DFT results

Calculations on Eu₃CmV₄O₁₆ (space group C222) with r2SCAN shifted to the HSE06 gap yield a long-wavelength refractive index of 1.99, a high-frequency relative permittivity of 3.97, a n(589 nm) of 2.06, a Δn(λ → ∞) of 0.151, a Δn at 589 nm of 0.167 and a V-number of 16. With r2SCAN+rVV10 shifted to the HSE06 gap, we obtain for Gd(OH)₂Cl (space group Pnma) a long-wavelength refractive index of 1.82, a high-frequency relative permittivity of 3.30, a n(589 nm) of 1.84, a Δn(λ → ∞) of 0.035, a Δn at 589 nm of 0.037 and a V-number of 56. Calculations on Ca₄Nb₂O₉ (space group P1̄) with r2SCAN shifted to the HSE06 gap yield a long-wavelength refractive index of 2.03, a high-frequency relative permittivity of 4.12, a n(589 nm) of 2.08, a Δn(λ → ∞) of 0.041, a Δn at 589 nm of 0.044 and a V-number of 30. With r2SCAN shifted to the HSE06 gap + SOC, we obtain for Sr12Bi4PN3 (space group Im-3m) a long-wavelength refractive index of 3.25, a high-frequency relative permittivity of 10.5, a n(589 nm) of 3.30, an energy at which direct absorption first reaches 1 per micrometre of 0.55 eV, a calculated absorption onset energy minus bandgap of 0.01 eV and an energy at which direct absorption first reaches 10 per micrometre of 1.63 eV.